Computed values

[vdW-DF3-opt1] BaPtIn3 (space group P4/nmm), (100) surface, 4.8 Å film (remark: doubtful: it includes the strain energy of another functional's geometry): E_surf = 0.76 J/m^2
[BEEF-vdW] KScSeTe (space group R3m, no. 160), neutral missing K atom, periodic cell with 28 atoms: theoretical maximum gap around the Fermi energy = 1.009 eV, theoretical electronic gap between occupied and empty levels = 0.000 eV
[AM05] HfCrAs (space group P31m), Fe substituting for Cr, 1 in 9 (remark: doubtful: it includes the strain energy of another functional's geometry): substitution energy E_sub = -0.38 eV
[HSE06] ordered Hg₀.₈Zn₀.₂Se₀.₄Te₀.₆ (space group Cm, no. 8): theoretical electronic gap between occupied and empty levels = 0.080 eV
[WC] YPtAg, film with its surfaces parallel to the (010) planes, ~14 Å thick, indexed on the ordered crystal's axes: density of states N(E) averaged over approximately EF ± 0.2 eV = 0.475 states/eV per atom
[SOGGA] VNi3 (space group Pmmn), (001) surface, 8.7 Å film: work function Φ = 4.95 eV
[HSE06] Cd₆S₅Se (space group R3, no. 146), neutral antisite Se on the S sublattice (site 1 of 3), periodic cell with 24 atoms: average nearest-neighbor outward relaxation at the defect site = 0.084 angstrom, largest displacement of a host atom = 0.090 angstrom
[PBEsol] Sr₂RhNi₃Sb₄ (space group C222, no. 21), Co atom occupying a Ni lattice site (4-fold site), 1 in every 9 substituted: density of states N(E) averaged over approximately EF ± 0.4 eV = 0.615 states/eV per atom, degree of spin polarisation around EF = -3.17 %, total magnetization of the cell = 1.484 Bohr magnetons, highest spin magnetic moment among all atomic sites = 1.030 Bohr magnetons
[r2SCAN] θ-TaN (space group P-6m2), Pd substituting for Ta, 12.5% Pd: density of states N(E) averaged over approximately EF ± 0.4 eV = 0.269 states/eV per atom
[optB88-vdW] Janus SnSSe (space group P3m1), neutral S vacancy, 27-atom cell, from the pure elements (remark: doubtful: it includes the strain energy of another functional's geometry): E_form = 1.68 eV
[r2SCAN] Ca₂VIr₃ (space group P6₃/mmc, no. 194), Mo atom occupying a vanadium lattice site, 1 in every 6 substituted: density of states N(E) averaged over approximately EF ± 0.4 eV = 0.661 states/eV per atom
[r2SCAN] TaRu3Ge2, (101) film, about 11 Å thick (on the ordered crystal's own axes), with Pd for the outermost Ru: density of states N(E) averaged over approximately EF ± 0.2 eV = 0.491 states/eV per atom
[r2SCAN] PtGaSi (space group P4/nmm, no. 129), neutral antisite Ga on the Si sublattice, periodic cell with 24 atoms: average nearest-neighbor outward relaxation at the defect site = 0.070 angstrom, largest displacement of a host atom = 0.075 angstrom
[r2SCAN] Ca₂ScPd₃As₄ (space group P-4m2, no. 115), Ti atom occupying a Sc lattice site, 1 in every 4 substituted: density of states N(E) averaged over approximately EF ± 0.4 eV = 0.344 states/eV per atom
[PBEsol] Hf5Co2Au (space group I4/mcm): density of states N(E) averaged over approximately EF ± 0.4 eV = 1.010 states/eV per atom
[mBEEF] WMo₂SnS₈ (space group Pm, no. 6) (remark: doubtful: it includes the strain energy of another functional's geometry): E_form = -0.52 eV/atom
[r2SCAN] ZrNb2MoN4 (space group P3m1), (11-20) surface, 7.5 Å film: nearest-neighbor distance averaged over all atoms = 2.092 angstrom, height difference between the highest and lowest nuclei in the film = 6.158 angstrom, smallest interatomic separation = 1.985 angstrom
[SevenNet-l3i5 (machine-learned potential)] IrRhP₄ (space group Pc, no. 7): cell volume per atom = 15.4 Å^3/atom
[r2SCAN] FeSi-type RuSi (space group P2₁3, no. 198), Cl atom occupying a Ru lattice site, 1 in every 16 substituted: length of lattice vector a = 4.724 angstrom, mean dopant-site bond length (CN = 13) = 2.814 angstrom, volumetric strain based on volume per atom = 0.935 %
[HSE06] ScBi₂S₄Br (space group C2/m, no. 12), neutral missing Bi atom, periodic cell with 48 atoms (remark: doubtful: differences from other cells or methods may come from unequal k-meshes, smearings or other settings): highest spin magnetic moment among all atomic sites = 0.326 Bohr magnetons
[PBEsol] ScCuSe2, (110) film, about 11 Å thick (on the ordered crystal's own axes): length of lattice vector a = 6.596 angstrom, lattice constant b = 7.284 angstrom, nearest-neighbor distance averaged over all atoms = 2.408 angstrom, vertical height h between the lowest and highest atoms = 10.41 angstrom
[SG4] (11-20) ordered LaAgSi₀.₅Sn₀.₅ surface (space group P3m1, no. 156), 9.3 Å thick: work function Φ = 3.35 eV
[PET-OMAD-S (machine-learned potential)] AgSn₅ (space group Fmmm, no. 69), neutral missing Sn atom (site 2 of 3), 24-atom simulation cell, Sn-rich chemical potentials (remark: doubtful: it relaxed to a cell whose proportions differ from the given one's by over 8%): E_form = 0.64 eV
[LDA] (001) pyrite-type FeTe₂ surface (space group Pa-3, no. 205), 15.4 Å thick: density of states N(E) averaged over approximately EF ± 0.2 eV = 0.548 states/eV per atom